Calculated properties

LiTl(BF4)2 (space group R-3) | DFT (r2SCAN) | electron mass (in the ab plane) 1.1 m_e | electron mass (along c) 1.0 m_e
triclinic Sr3Ga3N5 (space group P-1) | DFT (r2SCAN) | electron mass (at 36° from c) 0.21 m_e | electron mass (at 35° from the normal to the bc plane) 0.24 m_e | electron mass (at 22° from b) 0.27 m_e
rhombohedral Y3Mn2Co7 (space group R-3m) | DFT (r2SCAN) | plasma frequency 2.87 eV | rms Fermi velocity 2.85 ×10⁵ m/s | resistivity times mean free path 20.4 ×10⁻¹⁶ Ω m² | lowest plasma frequency 2.50 eV | highest plasma frequency 3.04 eV | resistivity times mean free path along best axis 18.6 ×10⁻¹⁶ Ω m²
monoclinic La4GePS2 (space group P2/m) | r²SCAN+rVV10 | states at the Fermi level 0.27 per eV per atom
GdDyS2Cl2 (space group Pmm2) | r²SCAN+rVV10 shifted to the HSE06 gap (remark: 4f levels left out) | onset of direct absorption at 1 per μm 3.91 eV | theoretical onset above band gap 0.12 eV | onset of direct absorption at 10 per μm 4.25 eV | direct absorption at 589 nm 0.00 per μm | efficiency of an ideal solar cell 0.5 μm thick by direct absorption 0.1 %
Cu3Ag (space group Imma) | DFT (r2SCAN) | mean Bader charge (Cu) 0.05 e | mean Bader charge (Ag) -0.15 e
trigonal TlCrOsO6 (space group P312) | DFT (r2SCAN) | mean Bader charge (Tl) 1.65 e | mean Bader charge (Cr) 1.95 e | mean Bader charge (Os) 2.51 e | mean Bader charge (O) -1.02 e
Ti6IrPd (space group I4/mmm) | DFT (r2SCAN) | nearest neighbours (Ti–Ir) 2.70 Å | nearest neighbours (Ti–Pd) 2.70 Å | nearest neighbours (Ti–Ti) 2.80 Å
cubic Nb6AuAl (space group Pm-3) | DFT (r2SCAN) | field gradient Vzz (Nb) 8.98 ×10²¹ V/m² | field gradient's asymmetry (Nb) 0.03 | quadrupole coupling size (Nb) 69.5 MHz | highest NQR line (Nb) 11.6 MHz | field gradient Vzz (Au) 0.00 ×10²¹ V/m² | field gradient Vzz (Al) 0.00 ×10²¹ V/m²
tetragonal Ba5MgGa2 (space group I4/mcm) | DFT (r2SCAN) | states at the Fermi level per eV per atom of its element (Ba 5d) 0.68 | states at the Fermi level per eV per atom of its element (Ga 4s) 0.014 | states at the Fermi level per eV per atom of its element (Ga 4p) 0.71
tetragonal MgIrIn4 (space group I4/mcm) | DFT (r2SCAN) | interband ε2 (0.5 eV) 64 | interband ε2 (0.75 eV) 47 | interband ε2 (1 eV) 36 | interband ε2 (1.25 eV) 25 | interband ε2 (1.5 eV) 20 | interband ε2 (2 eV) 17
orthorhombic BaMg3Rh2 (space group Cmcm) | DFT (r2SCAN) | electrons per atom (filled shells, Ba 5p) 6.0 | band centre from the Fermi level (filled shells, Ba 5p) -13.88 eV | electrons per atom (filled shells, Rh 4d) 9.0 | band centre from the Fermi level (filled shells, Rh 4d) -1.76 eV
K2CeU2Se6 (space group C2/m) | r²SCAN+rVV10 | volume 32.8 Å³ per atom
tetragonal Sr3YMg4 (space group P4/mmm) | DFT (r2SCAN) | net magnetic moment 0.03 μB per atom
cubic Mn2IrSi (space group F-43m) | DFT (r2SCAN) | states at the Fermi level 0.62 per eV per atom
tetragonal Zr2TiAu (space group P4_2/mmc) | DFT (r2SCAN) | states at Fermi level with spin-orbit coupling 0.76 per eV per atom
cubic Sc2Ru3Sn5 (space group I-43m) | DFT (r2SCAN) | volume 20.3 Å³ per atom
hexagonal Ta4GeC2Sb (space group P-6m2) | DFT (r2SCAN) | interband ε2 (0.5 eV) 34 | interband ε2 (0.75 eV) 32 | interband ε2 (1 eV) 34 | interband ε2 (1.25 eV) 28 | interband ε2 (1.5 eV) 32 | interband ε2 (2 eV) 21
Y6ZnBi2 (space group P-62m) | r²SCAN+rVV10 | electrons per atom (filled shells, Y 4d) 2.2 | band centre from the Fermi level (filled shells, Y 4d) -1.68 eV | electrons per atom (filled shells, Zn 3d) 9.9 | band centre from the Fermi level (filled shells, Zn 3d) -7.00 eV | electrons per atom (filled shells, Bi 6s) 1.6 | band centre from the Fermi level (filled shells, Bi 6s) -11.55 eV
Y5MgIn6 (space group Immm) | DFT (r2SCAN) | plasma frequency 2.72 eV | rms Fermi velocity 3.63 ×10⁵ m/s | resistivity times mean free path 27.2 ×10⁻¹⁶ Ω m² | lowest plasma frequency 2.44 eV | highest plasma frequency 3.03 eV | resistivity times mean free path along best axis 22.2 ×10⁻¹⁶ Ω m²
orthorhombic MgAlCrS4 (space group Imma) | DFT (r2SCAN) | gap slope with pressure 14.9 meV/GPa | theoretical gap slope with log volume -1.31 eV | theoretical least direct gap slope with log volume -0.81 eV | log moment slope with log volume 0.33 | hydrostatic bulk modulus 87.6 GPa
monoclinic Y3PdSi3 (space group C2/m) | DFT (r2SCAN) | reflectance (450 nm) 44 % | reflectance (550 nm) 44 % | reflectance (633 nm) 43 % | reflectance (650 nm) 43 %
Ra2CeNbO6 (space group C2/m) | r²SCAN+U | net magnetic moment 0.10 μB per atom
MoOCl4 (space group P-1) | r²SCAN+rVV10 | mean Bader charge (Mo) 2.38 e | mean Bader charge (O) -0.66 e | mean Bader charge (Cl) -0.43 e
RbKSn2Sb2 (space group P3m1) | r²SCAN+rVV10 | electron density of states mass 0.27 m_e | effective density of conduction states at 300 K 3.6e+18 per cm³ | distance to the next conduction band 0.46 eV | hole mass 0.32 m_e | hole density of states mass 0.86 m_e | effective density of valence states at 300 K 2e+19 per cm³
rhombohedral Ba2ScTaS6 (space group R-3m) | r²SCAN shifted to the HSE06 gap | refractive index at long wavelengths 2.90 | electronic permittivity 8.40 | refractive index at 589 nm 3.70 | birefringence at long wavelengths 0.067 | birefringence at 589 nm 0.072 | onset of direct absorption at 1 per μm 1.42 eV
tetragonal Ba5Y8Zn4O21 (space group I4/m) | DFT (r2SCAN) | theoretical least direct gap 3.91 eV
cubic Y4PdIn12 (space group Im-3m) | DFT (r2SCAN) | mean Bader charge (Y) 1.51 e | mean Bader charge (Pd) -0.84 e | mean Bader charge (In) -0.43 e
cubic MgCuAuGa (space group F-43m) | DFT (r2SCAN) | mean Bader charge (Mg) 1.63 e | mean Bader charge (Cu) -0.33 e | mean Bader charge (Au) -1.48 e | mean Bader charge (Ga) 0.18 e
monoclinic CuSiF6·4H2O (space group P2_1/c) | r²SCAN+rVV10 | nearest neighbours (H–O) 0.98 Å | nearest neighbours (Si–F) 1.67 Å | nearest neighbours (H–F) 1.69 Å | nearest neighbours (Cu–O) 1.95 Å
ScCoIrGa (space group F-43m) | DFT (r2SCAN) | net magnetic moment 0.00 μB per atom
triclinic Sr4Ca4Co5Fe3O24 (space group P1) | r²SCAN+U | formation energy -2.01 eV per atom